DFT results

| formula | system | functional | remark | change in electron barrier height, ΔΦB,n (positive = higher EWF) [eV] |
|---|---|---|---|---|
| Al_Hf in the TiN(001)/m-HfO2(010)/TiN(001) stack | site in the monoclinic-phase HfO2 film with 7 O bonds, 3.3 Å from the electrode's outermost plane at interface 1, 9.4×10¹³ cm⁻² | LAK | one site in one model; only its sign was checked against measurements | 0.08 |